Computed values

Formula  Space group  System  lab value  Method  Remark  Ionization potential (IP) [eV]
AuLaO  R-3m  (11-20) facet, 6.1 Å thick  -  vdW-DF2  -  3.72
BeCs4P2  R-3m  (10-10) facet, 8.6 Å thick  -  HISS+SOC  -  1.68
PbMgS2  R-3m  (11-20) facet, 7.8 Å thick  -  DFT-PBEsol  -  5.11
MgZnTe2  -  (110) film, about 11 Å thick, with S for the outermost Te  -  DFT-PBEsol  -  5.46
Pb2SSe  I41/amd  (101) facet, 10.7 Å thick  -  DFT-r2SCAN  -  4.68
BeZn3SeTe3  Cm  (010) surface, 8.3 Å film  -  PBEsol+D3(BJ)  -  5.42
NaO2Br  P21/c  (010) facet, 11.3 Å thick  -  DFT-HSE06  -  5.46
cadmoselite (CdSe)  -  (10-10) facet, 11.2 Å thick  CdSe (P63mc): ionisation energy 6.65 eV  DFT-r2SCAN  -  5.96
MnMg3O4  I4/mmm  (100) facet, 4.3 Å thick  -  PBEsol+SOC  not the ground state  2.66
NaF3  R-3m  (11-20) facet, 7.4 Å thick  -  DFT-PBEsol  -  7.97
CuB2C8N8  -  neutral C vacancy (site 1 of 3) in a sheet, 19-atom cell  -  HISS  doubtful  9.88
Ga2In2BAs5  I-4m2  (100) facet, 4.0 Å thick  -  DFT-HSE06  -  5.09
GaInTe2  I4/mcm  (101) facet, 5.2 Å thick  -  DFT-HSE06  -  4.85
Zn3Mg2S2Te3  R3m  (11-20) facet, 4.2 Å thick  -  DFT-HSE06  -  6.37
Bi2CaLi2Na2  R-3m  (11-20) facet, 9.9 Å thick  -  DFT-r2SCAN  -  3.76
HgZn2Te3  P3m1  (11-20) surface, 8.8 Å film  -  DFT-r2SCAN  -  5.36
Bi2AcLi2Rb  P-3m1  (11-20) facet, 4.9 Å thick  -  DFT-HSE06  -  3.48
Au4Rb3Cs  R-3m  (10-10) facet, 8.3 Å thick  -  DFT-HSE06  -  3.86
cotunnite (PbCl2)  -  (110) facet, 3.6 Å thick  -  DFT (LDA)  -  6.88
InSc2N3  P4/nmm  (100) facet, 9.6 Å thick  -  DFT-r2SCAN  -  3.61
MnPt2Se6  C2/m  sheet, 1 layer  -  rVV10  -  5.53
CaS2O6  R3  isolated sheet, number of layers: 2  -  OFR2  -  8.03
In7GaSe8  -  sheet  -  DFT-HSE06  doubtful  6.48
NiK3O2  P42/mnm  (100) facet, 12.0 Å thick  -  DFT-HSE06  -  2.44